- Mn at the coincidence interface of Ru(0001) with N-terminated wurtzite AlN(000-1), one solute atom per 0.76 nm², matched at 4:3 surface cells, rotated by 30°, AlN strained by 0.5% and 0.5%: DFT (r2SCAN) (remark: this method missed its lab check; an idealized interface, with no sites tried inside the AlN) Rice-Wang change in the work of separation per solute atom (negative if embrittling) (solute on the Ru fracture surface) 0.05 eV, change in the work of separation per area (solute on the Ru fracture surface) 0.01 J/m²
- ligand exchange between [SiO(OH)₃]⁻ and C₆H₆O yielding [SiO(C₆H₅O)(OH)₂]⁻ and H₂O in aqueous solution, ligand, in any protonation state: phenolate: DLPNO-CCSD(T)/CBS//B3LYP-D4 plus ωB97M-V/SMD solvation with no outer waters (remark: not checked against measurements, and ωB97M-V/SMD's mean absolute error on binding constants is 9.3 log units) log10 of the equilibrium constant at 25 °C -2.5
- Cu substituting for Si at the coincidence interface of tetragonal WSi₂(110) with Si-terminated 3C-SiC(111), area per solute 0.71 nm², supercell with 4:9 surface cells, rotation angle 0.2°, in-plane strains in SiC of -1.7% and -2.5%: DFT (r2SCAN) (remark: this method missed its lab check; an idealized interface, with no sites tried inside the SiC) Rice-Wang change in the work of separation per solute atom (negative if embrittling) (solute on the WSi2 fracture surface) -0.57 eV, change in the work of separation per area (solute on the WSi2 fracture surface) -0.13 J/m²
- Si₂CN₄ (space group Aea2), Pt substitutional on Si (Pt_Si): DD-RSH-CAM (remark: the carriers may be the host's own; a charge may not be stable) lowest stable charge -4 e
- In₂O₃(111) (bixbyite, Ia-3, clean surface), etch step Cl2(g) → Cl (on 1 In and 1 O) + Cl (on 2 In), with the surface's In-O parted (Cl2 breaking its Cl-Cl bond), 1.78 nm² slab model: r²SCAN+rVV10 (remark: not checked against measurements) adsorption energy before reaction (negative if bound) -0.67 eV, reaction energy (from the separated reactants to the product) -1.48 eV, energy of the same dissociation (from the separated reactants to its lowest product found, which may be bonded otherwise than in the equation) -2.06 eV
- HfO₂(-111) (monoclinic, fluorinated, 18.3 F/nm²), recoil ejection of HfF from the surface, HfF (bridging ligands included) kicked normal to and out of the surface, 3 Hf-O, 3 Hf-F and 1 F-Hf bonds to the surface, Hf lying 2.23 Å below the top atom, 1.31 nm² lateral cell, 0 K: DFT (r2SCAN) (remark: on a coarse k-mesh that may miss the band edges) computed band gap of the slab (before the kick) 5.45 eV
- atomic I adsorbed on Ru(0001) precovered with 2.9 tmm per nm², 1.02 nm² cell, tmm: trimethylenemethane: rev-vdW-DF2 net Bader charge on the adsorbate -0.24 e, work function change on adsorption 0.06 eV, highest harmonic wavenumber of the adsorbate 118 cm-1
- NaCl (space group Fm-3m), (210)-oriented surface, Na atom 1.31 Å beneath the outermost atom of a slab with a stepped cut, thickness 16.3 Å, in-plane cell 5.60 Å × 12.52 Å: DFT (r2SCAN) Bader charge 0.88 e, shortest Na-Cl distance 2.752 Å